Calculated properties

1. (011̄2) surface of α-AlF₃ at its hexacoordinate site, reaction Al(SCH3)* + F* + CH3SH(g) → Al(SCH3)2* + HF(g) at a top Al atom (originally bonded to 6 F), 1.92 nm² cell: ωB97M-V//r²SCAN+rVV10 (remark: not checked against measurements) reaction energy of the ligand's uptake 0.69 eV
2. the reaction Ta((CH3)3CN)(HN(CH3)2)(N(CH3)2)2N* → Ta((CH3)3CN)(N(CH3)2)2N* + HN(CH3)2* on N-terminated ε-TaN(10-11): harmonic transition-state theory on r²SCAN+rVV10//rev-vdW-DF2 (remark: the same calculation in rev-vdW-DF2 missed its lab check on barriers) log10 of the forward rate coefficient in s⁻¹ at 200 °C 9.6, log10 of the forward rate coefficient in s⁻¹ at 300 °C 10.3, log10 of the forward rate coefficient in s⁻¹ at 400 °C 10.8, lg(k_rev/s⁻¹) at 300 °C, site-normalised, unit coverages -6.2
3. wurtzite AlN (space group No. 186), K_Al: HSE (remark: a further charge may be stable) maximum stable charge state 2 e, lowest value of q among the stable charge states -2 e
4. gas-phase ion-pair formation e⁻ + Mo(NMe2)2 → Mo(NMe2)⁻ + NMe2⁺ (rearranged) + e⁻: PBE0-D3(BJ)//ωB97X-D3(BJ) (remark: not checked against measurements) thermodynamic threshold (T = 0 K) 8.57 eV
5. dissociation step H₂(a) → 2 H(a) on Ir(211) bearing an adlayer of 2.2 EtCp per square nanometre, 1.82 nm² cell: r²SCAN+rVV10//rev-vdW-DF2 (remark: the same calculation in rev-vdW-DF2 missed its lab check on clean surfaces' barriers; the saddle is mainly another motion than the bond's breaking; the clean surface's cell may differ in width; the clean surface's value is doubtful; the top lies below the separated reactants or products) change in transition-state energy from the clean surface, with both energies relative to the gas -0.03 eV
6. zinc-blende GaAs, Moᵢ, in the lowest form on its migration path: GGA-PBEsol (remark: the same calculation in r2SCAN missed its lab check) relaxation volume (charge state +2, electron reservoir at the VBM) 11.6 Å3, relaxation volume for q = +2, E_F at the CBM 45.8 Å3
7. gas-phase dissociative ionization e⁻ + TiF3(NMe2) → TiF3 + NMe2⁺ (rearranged) + 2 e⁻: B2GP-PLYP-D3(BJ)//ωB97X-D3(BJ) (remark: not checked against measurements) thermodynamic threshold (T = 0 K) 9.03 eV
8. SiO₂(101) (α-cristobalite, 4.9 single silanols/nm²), reaction O-SiH(NMe2)2* + OH → O-SiH(NMe2)(NMeCH2)* + H2O (hydrogen abstraction by a radical; following O-H* + SiH(NMe2)3 → O-SiH(NMe2)2* + HNMe2; the grafted Si is bonded to one O of the surface), 1.63 nm² cell: RPBE//r²SCAN+rVV10 (remark: not checked against measurements; an electron probably moves, or a bond changes, on adsorption; the surface has already gained unpaired spins) adsorption energy E_ads of the reactant (negative = exothermic) -1.52 eV
9. polar Pca2₁ HfO₂ containing Lu on 6.25% of cation sites together with compensating O-site vacancies on 1.56% of O sites, clamped to the polar phase's (001) plane at 0% biaxial strain, in its own lowest orientation, one quasi-random Hf30Lu2O63 cell: r²SCAN (remark: not checked against measurements) total energy relative to the ferroelectric orthorhombic (Pca2_1) film 0.0 meV per formula unit
10. Ir(111)/Pca2_1-Hf₀.₅Zr₀.₅O₂(111)/Ir(111) junction in short circuit, 6 cation planes thick, ordered alloy, fcc Ir strained to fit the film, abrupt single-domain model, polarization counted from cubic fluorite, with 1 O removed for each outermost cation at its top interface, polarized toward the top interface: PBEsol with a finer k-mesh on r²SCAN+rVV10 geometries (remark: not checked against measurements; includes any change in the interface's reconstruction) O extraction energy from the stoichiometric interface (μ_O from O₂ at 0 K, no correction applied) 3.51 eV per O removed
11. Al3Sc (space group Pm-3m), L12 structure, under a constant hydrostatic pressure of 4 GPa, in tension along [111], other stresses relaxed, stress and strain counted from the hydrostatic state: r²SCAN transverse strain along [11̄0] at 15% tensile strain -1.5 %
12. clean Si-Co-Si trilayer-terminated CoSi₂(111), C atom (bonded to 2 H, N and C) of intact adsorbed HNEtMe, coverage 0.91 per nm²: PBEsol ΔSCF on r²SCAN+rVV10 geometries (remark: its lab check passed, but had no case like this) C 1s core-level binding energy relative to E_F (calibrated against one experimental peak) 286.05 eV
13. zinc-blende SiC, Co_Si, 3C polytype, charge 0, spin 1/2, about Cs symmetry, nucleus: C with 3 Si at 1.85 to 1.86 Å and 1 Co at 1.94 Å, 1.94 Å from the atom with the most spin: DD-PBE0 on HSE06 geometries carbon-13 contact hyperfine coupling 28.9 MHz, b(¹³C) (where A∥ = a + 2b) 13.7 MHz, net spin within the atom's Voronoi cell 0.123 electrons
14. reaction Ti(CH3CH(CH3)O)4* → Ti(CH3CH(CH3)O)3* + CH3CH(CH3)O* on Si-terminated C54-TiSi2(111) precovered with 8.8 Si per nm², 1.82 nm² cell: harmonic transition-state theory on RPBE//rev-vdW-DF2 (remark: the search may have missed a lower arrangement of the layer; the path may rise further; only an estimate, as no saddle converged; may be too fast, as any rise to the separated fragments isn't counted) log10 of the reactive sticking coefficient at 300 °C -12.0
15. the reaction CH3F* → CH3* + F* on Pt(111): harmonic transition-state theory on r²SCAN+rVV10//rev-vdW-DF2 (remark: the same calculation in rev-vdW-DF2 missed its lab check on barriers) log10 of the forward rate coefficient in s⁻¹ at 200 °C -6.0, log10 of the forward rate coefficient in s⁻¹ at 300 °C -2.9, log10 of the forward rate coefficient in s⁻¹ at 400 °C -0.6, lg(k_rev/s⁻¹) at 300 °C, site-normalised, unit coverages -3.5, log10 of the reactive sticking coefficient at 300 °C -14.4
16. the reaction SiH3Cl* → SiH3* + Cl* on Si-terminated HfSi(210) (axes b < c < a): harmonic transition-state theory on rev-vdW-DF2 (remark: this method missed its lab check on barriers; it probably has a faster way to split) log10 of the forward rate coefficient in s⁻¹ at 200 °C 12.5, log10 of the forward rate coefficient in s⁻¹ at 300 °C 12.5, log10 of the forward rate coefficient in s⁻¹ at 400 °C 12.6, lg(k_rev/s⁻¹) at 300 °C, site-normalised, unit coverages 8.3, log10 of the reactive sticking coefficient at 300 °C 0.0
17. initially adsorbate-free Mo(100) slab with F added at an areal density of 7.6 nm⁻², recoil ejection of F from the surface, kick along the outward normal to the F atom, which has 2 F-Mo bonds to the surface and lies 0.01 Å below the highest atom, 0.79 nm² cell at 0 K: r²SCAN molecular dynamics (remark: not checked against measurements; the fragment may still share charge with the slab where its flight was stopped) outward kinetic energy of the emitted fluorine atom far from the surface, estimated for a recoil of 6.058 eV 0.22 eV
18. amorphous ternary oxide containing gallium and zinc in a mole ratio of 5 to 1, O atom (bonded to 3 Ga and 1 Zn; 3.63 Å from the defect) at an O vacancy (charge 0; the missing O was bonded to 3 Ga; nearest metals Ga at 1.5 Å, Ga at 1.6 Å, Ga at 2.2 Å, Ga at 3.1 Å and Zn at 3.5 Å): r²SCAN (remark: such values missed their lab check; a learned potential made the glass) ¹⁷O C_Q -1.70 MHz, asymmetry parameter of the nuclear quadrupole interaction 0.70
19. AbbA BccB → AbbA CaaC sliding of GaSe-type Ga₂SeTe (Se-Ga-Ga-Te from the bottom) on GaSe-type Ga₂SeTe (Te-Ga-Ga-Se from the bottom), sites lettered from the bottom, anions in capitals: DFT-LDA (remark: not checked against measurements) monolayer 2D elastic constant C11 71.2 N/m, monolayer 2D elastic constant C12 16.0 N/m
20. first intermediate in the aqueous oxidation of the Si-Si bond of Si(OH)3-SiH(SiH3)2 (a cluster model of silicon) by peracetic acid, 3 further explicit waters, etchant at 1 mol/L, multistep oxidation; at this point: adduct: B3LYP-D4/C-PCM Si–Si_LG distance (LG: leaving group) 2.373 Å
21. amorphous 5:1:6 indium-gallium-zinc oxide, Zn atom (with a share of the trapped electrons; neighbours O at 1.97, 2.01 and 2.16 Å; nearest metal In at 2.71 Å; 1.57 Å from the defect) at an O vacancy (charge 0; the missing O was bonded to 3 In and 1 Zn; nearest metals Zn at 1.6 Å, In at 2.1 Å, In at 2.3 Å, In at 2.8 Å and In at 2.9 Å): r²SCAN (remark: such values missed their lab check; a learned potential made the glass) C_Q(⁶⁷Zn) 19.0 MHz, asymmetry parameter of the nuclear quadrupole interaction 0.72
22. Al(dmap)Cl2 adsorbed on Al-terminated NiAl(100), dmap: 1-dimethylamino-2-propoxide: rev-vdW-DF2 (remark: this method missed its lab check) adsorption energy E_ads (negative = bound) -2.62 eV, E_form (ref. Al(s), CH₄(g), H₂O(g), NH₃(g), HCl(g), H₂(g)) -2.13 eV
23. reaction Ni(CH3N(CH3)CH2C(CH3)O)(dmap)* → Ni(dmap)* + CH3N(CH3)CH2C(CH3)O* on Ni/Si-terminated NiSi(010) (axes b < a < c), dmap: 1-dimethylamino-2-propoxide: r²SCAN+rVV10//rev-vdW-DF2 (remark: the same calculation in rev-vdW-DF2 missed its lab check; the saddle has no imaginary mode on a rigid slab; the surface itself rearranges; an earlier saddle may be higher) energy barrier for the surface reaction from the adsorbed initial state 0.45 eV
24. gas-phase dissociative ionization e⁻ + Si(iBu)Cl3 → Si(iBu)Cl2⁺ + Cl + 2 e⁻: CCSD(T)//ωB97X-D3(BJ) (remark: not checked against measurements) thermodynamic threshold (T = 0 K) 11.72 eV